Q: What does B3LYP give for W8VBa7O32 (space group P1, #1) (remark: the magnetic order is undecided)?
A: The largest atomic magnetic moment is 2.27 Bohr magnetons and the Js is 0.04 T.

Task: estimate the r²SCAN+U result for Ni3Li2Si3O10 (space group C2/c, #15) (remark: the magnetic order is undecided).
Answer: largest atomic magnetic moment 1.71 Bohr magnetons, Js 0.13 T and FM stabilisation energy against the most favourable competing order -3 meV per magnetic atom

Q: What does r2SCAN meta-GGA give for Fe5Ti (space group Cmmm, #65)?
A: The largest atomic magnetic moment is 2.63 Bohr magnetons, the Js is 1.67 T and the abs((N_↑ − N_↓)/(N_↑ + N_↓)) at EF is 47 %.

Q: What does B3LYP give for W8Ba7NaO32 (space group I-4, #82)?
A: The largest atomic magnetic moment is 0.12 Bohr magnetons and the Js is 0.01 T.

Task: estimate the r2SCAN meta-GGA result for GdNa2Cl5 (space group Pnma, #62) (remark: the magnetic order is undecided).
Answer: largest atomic magnetic moment 6.96 Bohr magnetons, Js 0.43 T and FM stabilisation energy against the most favourable competing order 0.0 meV per magnetic atom

Q: What does r2SCAN meta-GGA give for ZrMg2 (space group I4/mmm, #139)?
A: The largest atomic magnetic moment is 0.49 Bohr magnetons, the Js is 0.00 T, the abs((N_↑ − N_↓)/(N_↑ + N_↓)) at EF is 0.00 % and the FM stabilisation energy against the most favourable competing order is -8 meV per magnetic atom.

Q: What does r²SCAN+rVV10 give for VNb5Fe2Se20 (space group Pm, #6) (remark: the magnetic order is undecided)?
A: The largest atomic magnetic moment is 3.33 Bohr magnetons, the Js is 0.00 T, the abs((N_↑ − N_↓)/(N_↑ + N_↓)) at EF is 0.00 % and the FM stabilisation energy against the most favourable competing order is -104 meV per magnetic atom.

Q: What does r²SCAN+U give for W12In11BO48 (space group Cmm2, #35) (remark: the magnetic order is undecided)?
A: The largest atomic magnetic moment is 0.45 Bohr magnetons, the Js is 0.08 T and the FM stabilisation energy against the most favourable competing order is 0.0 meV per magnetic atom.

Task: estimate the r²SCAN+rVV10 result for CrNi2Te3 (space group P63/mmc, #194).
Answer: largest atomic magnetic moment 3.48 Bohr magnetons, Js 0.00 T, abs((N_↑ − N_↓)/(N_↑ + N_↓)) at EF 0.00 % and FM stabilisation energy against the most favourable competing order -34 meV per magnetic atom

Q: What does r2SCAN meta-GGA give for Ga3FeSc (space group Pm-3m, #221) (remark: the magnetic order is undecided)?
A: The largest atomic magnetic moment is 2.27 Bohr magnetons, the Js is 0.00 T, the abs((N_↑ − N_↓)/(N_↑ + N_↓)) at EF is 0.00 % and the FM stabilisation energy against the most favourable competing order is -168 meV per magnetic atom.

Task: estimate the r²SCAN+rVV10 result for FeTaTe3 (space group P21/m).
Answer: largest atomic magnetic moment 2.78 Bohr magnetons, Js 0.00 T and FM stabilisation energy against the most favourable competing order -92 meV per magnetic atom

Q: What does r2SCAN meta-GGA give for Pt6FeTa (space group P4/mmm, #123)?
A: The largest atomic magnetic moment is 3.59 Bohr magnetons, the Js is 0.00 T, the abs((N_↑ − N_↓)/(N_↑ + N_↓)) at EF is 0.00 % and the FM stabilisation energy against the most favourable competing order is -59 meV per magnetic atom.